First-principles data

| formula | space group | system | functional | remark | result |
|---|---|---|---|---|---|
| gallium zinc oxide (amorphous, 1 Ga per 1 Zn) | - | O atom (bonded to 2 Ga and 1 Zn; to 1 Ga and 2 Zn without the defect; 1.85 Å from the defect) at an O vacancy (charge 0; the missing O was bonded to 2 Ga and 1 Zn; nearest metals Ga at 1.4 Å, Zn at 1.8 Å, Ga at 2.1 Å, Ga at 3.3 Å and Zn at 3.3 Å) | HSE06 on r²SCAN geometries | such values missed their lab check; a learned potential made the glass | ¹⁷O quadrupolar coupling constant C_Q 4.17 MHz |
| amorphous Si3N4 with 4.3 NH2 and 4.3 NH per nm² | - | MoO2Cl2 adsorbed on a full inhibitor layer of methanesulfonic acid (bound by MeSO3H + NH2* → CH3SO3* + NH3; 3.4 per nm²), 1.16 nm² cell, gas at 10 Pa | transition-state theory on HSE06-D3(BJ)//r²SCAN+rVV10 | not checked against measurements; one patch of a glass that a learned potential made; the slab has a lower form; with estimated vibrations | base-10 logarithm of the equilibrium fractional coverage of the intact adsorbate at 400 °C, without reactions -7.0 |
| PH2 adsorbed on the Si-terminated NiSi2(111) surface | - | - | RPBE//rev-vdW-DF2 | the same calculation in rev-vdW-DF2 missed its lab check | formation energy referenced to gas-phase PH3 and H2 -0.39 eV |
| the gas-phase reaction GaCl2(OiPr) → GaCl2 + OiPr | - | - | a collision-limit estimate on CCSD(T)//PBE0-D3(BJ) | not checked against measurements | maximum possible log10 k∞ at 200 °C, k∞ in s⁻¹ -22.7; maximum possible log10 k∞ at 300 °C, k∞ in s⁻¹ -15.3; maximum possible log10 k∞ at 400 °C, k∞ in s⁻¹ -10.1 |
| INT2 structure on the aqueous-phase pathway for Si–Ge scission of SiH(GeH3)F-GeH3 (a molecular model of SiGe) by the OH⁻ anion | - | 3 further explicit waters, etchant at 1 mol/L, associative path; at this point: with the bond broken and a new group on the center | B3LYP-D4/C-PCM | - | r(Si–Ge_leaving) 4.169 angstrom; Si-O bond length (entering group) 1.638 angstrom; angle θ between the newly formed bond and the bond to the leaving group (LG) 96 deg |
| the aqueous oxidation of the Ge-Ge bond of GeH(GeH3)(SiH3)-GeH3 (a cluster model of SiGe) by peracetic acid | - | 3 further explicit waters, etchant at 1 mol/L, one-step oxidation | PBE0-D3(BJ)/SMD//B3LYP-D4 | this method missed its lab check; the change with temperature is unreliable; B3LYP-D4 and ωB97M-V disagree, so the saddle may be misplaced; ωB97M-V's barriers for Ge and SiGe are far above those from measured etch rates | per-bond log10 TST rate (rate in s⁻¹) for 1 M etchant at T = 80 °C -8.3 |
| o-HfO2 | Pca21 | magnesium replacing hafnium paired with a hydrogen interstitial defect (Mg_Hf–H_i), ground-state structure at each charge state q | HSE06 | not checked against measurements | E_f(strained) − E_f(unstrained) for q = -1 at EF = E_VBM, hydrostatic ΔV/V0 = -1.5% 40 meV; E_f(strained) − E_f(unstrained) for q = -1 at EF = E_VBM, hydrostatic ΔV/V0 = +1.5% -46 meV; change in defect formation energy at -2% biaxial strain in the (001) plane for charge state -1, with the Fermi level at the VBM -35 meV; change in defect formation energy at +2% biaxial strain in the (001) plane for charge state -1, with the Fermi level at the VBM -51 meV; ΔEf (q = -1, EF = E_VBM) at -1% strain under uniaxial stress along [100] -15 meV; ΔEf (q = -1, EF = E_VBM) at +1% strain under uniaxial stress along [100] 9 meV |
| two-atom system of uncharged F and Sn in free space | - | classical trajectories on the repulsive branch of the lowest potential curve found, Sn impinging on stationary F, laboratory impact energy | scalar-relativistic r²SCAN | not checked against measurements | nuclear contribution to the stopping cross section at 725 eV 557 eV Å²; nuclear contribution to the stopping cross section at 2175 eV 992 eV Å²; nuclear contribution to the stopping cross section at 7248 eV 1630 eV Å²; nuclear contribution to the stopping cross section at 21745 eV 2270 eV Å² |
| substitutional As on the Si sublattice at the (211) twin boundary in C11b MoSi2 | - | areal solute density 1/0.85 nm⁻² | RPBE | not checked against measurements | change in ideal work of separation per segregant atom, Rice-Wang thermodynamic model, segregant remaining at its as-fractured site (negative if embrittling) -0.29 eV |
| a-InGaZnO4 (cooling rate 270 K/ps) | - | O atom (bonded to 3 Ga; 2.71 Å from the defect) at an O vacancy (charge +2; the missing O was bonded to 1 Ga and 2 Zn; nearest metals Zn at 2.2 Å, Zn at 2.4 Å, Ga at 2.5 Å, Ga at 2.7 Å and Ga at 2.7 Å) | r²SCAN | such values missed their lab check; a learned potential made the glass; includes a lasting rearrangement of the glass; the sign means little, as η is near 1 | ¹⁷O quadrupolar coupling constant C_Q 3.82 MHz; EFG asymmetry parameter η 0.96 |
| shorted metal-ferroelectric-metal structure of Pca2_1 Hf0.5Zr0.5O2(001) with W(110) as top and bottom electrodes | - | 8 cation planes, ordered cation sublattice, film's in-plane lattice imposed on bcc W, abrupt monodomain model, P taken from the cubic fluorite reference, top-interface O excess of 1/6 per topmost cation | RPBE on r²SCAN+rVV10 geometries | not checked against measurements | interface-averaged electron Schottky barrier in the up-polarized state minus that in the down-polarized state 0.00 eV; energy difference between the two polarisation directions (upward minus downward) -0.03 J/m^2 |
| freestanding (101)-oriented tetragonal HfO2 (P42/nmc) thin film with a thickness of 6 cation layers | - | indexed on a 3.6 × 3.6 × 5.2 Å cell, 1×2 cell, bare, doped with 1 Si for Hf per 89 Å² cell, dopants in the second cation layer | PBEsol on r²SCAN+rVV10 geometries | not checked against measurements | Si solution energy E_sol (α-cristobalite as source, monoclinic HfO2 as by-product) 0.502 eV per Si; ΔE_vac(doped) − ΔE_vac(undoped) with ΔE_vac taken as dopant-side face minus far face -0.01 eV |